## Fe1 Ni2 Rh1(1 0 0) surface (#139), film thickness 3.6 Å
HSE12s results
net magnetic moment μ: 1.6 μB/atom

## Mo4 S4 Se3 Te1 (#8), neutral selenium vacancy defect (site 1 of 3), 24-atom cell, μi = μi(pure element)
HSE06+D3(BJ) results
remark: doubtful: it includes the strain energy of another functional's geometry
energy of formation: 3.7 eV

## Ag2PdF4 (P21/c), (010) surface, 8.7 Å film
LDA results
remark: doubtful: it includes the strain energy of another functional's geometry
specific surface energy: 0.7 J/m2

## Ge2 Nb1 Si2 W1 (#99), neutral silicon vacancy defect (next to 1 Ge, 1 Nb, 4 Si and 4 W), 24-atom cell, μi = μi(pure element)
MS-B86bl results
remark: doubtful: it includes the strain energy of another functional's geometry
energy of formation: 3.2 eV

## As1 Si1 Te2 Ti2 (#115), sheet, number of layers: 2
HSE06+D3(BJ) results
near-Fermi-level density of states (DOS, window half-width ≈ 0.2 eV): 0.268 states/eV per atom

## Hg2 Si1 Te4 (#121)
r²SCAN results
atomic volume: 35 Å³/atom

## Ge1 In1 S3 (#162), sheet, number of layers: 2
HSE06+D3 results
ionization potential: 6.8 eV

## Mo1 S8 W2 Zr1 (#8), neutral tungsten vacancy defect, 24-atom cell, μi = μi(pure element)
rVV10 results
remark: doubtful: it relaxed to a cell whose proportions differ from the given one's by over 8%
energy of formation: 5.1 eV

## Cr1 Hf2 N4 Zr1 (#47)
PBEsol results
atomic volume: 11 Å³/atom

## C1 Zr2 (#12), chlorine substitutional on carbon, on 1 of 12 sublattice sites
r²SCAN results
a: 5.813 Å
length of lattice vector b: 3.358 Å
cell length c: 5.717 Å
mean dopant-site bond length (CN = 6): 2.491 Å
relative change in volume per atom: 0.997 %

## Al4 B3 Ga1 N8 (#8), neutral nitrogen vacancy defect (site 2 of 8), 32-atom simulation cell
CAM-B3LYP results
calculated highest occupied to lowest unoccupied eigenvalue gap: 3.521 eV
total magnetic moment per cell: 1 μ_B
largest atomic spin magnetic moment: 0.152 μ_B

## chalcopyrite AgInSe2, titanium substitutional on indium, on 1 of 8 sublattice sites
PBEsol results
remark: doubtful: the moment doesn't fit the electron count, so bands are partly filled on this k-mesh
total magnetic moment per cell: 0.778 μ_B
largest atomic spin magnetic moment: 0.579 μ_B

## WRhNi6 (I4/mmm), (100) surface, 5.5 Å film
LDA results
near-Fermi-level density of states (DOS, window half-width ≈ 0.2 eV): 1.484 states/eV per atom
spin polarisation of the electronic states near the Fermi level: -16.11 %
largest atomic spin magnetic moment: 0.182 μ_B

## Ca4CoNiO6 (C2/m)
HSE06 results
remark: doubtful
calculated Eg: 2.6 eV

## Co1 Fe1 Mn1 Ti1(1 1 0) surface (#216), film thickness 4.0 Å
vdW-DF-C09 results
remark: doubtful
E_vac − EF: 4.1 eV

## Sb13SeTe21 (R3)
vdW-DF-C09 results
remark: doubtful: the moment doesn't fit the electron count, so bands are partly filled on this k-mesh
largest atomic spin magnetic moment: 0.128 μ_B

## RaB2SnO6 (R-3), neutral B interstitial, 40-atom cell
r2SCAN+D3(BJ)-ATM results
remark: doubtful: the cell's symmetry or starting geometry may have kept it from a lower structure
calculated highest occupied to lowest unoccupied eigenvalue gap: 0.000 eV

## ScV2 (I4/mmm), (110) surface, 9.0 Å film
r²SCAN results
E_vac − EF: 4.0 eV

## Bi1 P1 Sc2(11-20) surface (#160), film thickness 3.7 Å
HSE06 results
remark: doubtful
calculated min. direct gap: 0.354 eV

## GaF3 (Cmcm), neutral F vacancy (site 2 of 4), 24-atom cell
PBEsol results
total magnetic moment per cell: 0.958 μ_B
largest atomic spin magnetic moment: 0.076 μ_B

## Ag2 Ba1 Ga3 (#191)
PBEsol results
calculated Eg: 0.0 eV

## Al3 Ru2(1 0 1) surface (#139), film thickness 6.0 Å
r²SCAN results
E_vac − EF: 3.9 eV

## perovskite NaFeF3(1 0 0) surface, film thickness 11.3 Å
PBEsol results
near-Fermi-level density of states (DOS, window half-width ≈ 0.2 eV): 0.565 states/eV per atom
spin polarisation of the electronic states near the Fermi level: -100 %
largest atomic spin magnetic moment: 3.497 μ_B

## Co4 Fe1(1 1 0) surface (#87), film thickness 13.2 Å
r²SCAN results
E_vac − EF: 4.2 eV